We ran DFT-LDA on In<sub>2</sub>B<sub>2</sub>AsBi<sub>3</sub> in C2 and found that its formation energy is 0.39 eV per atom.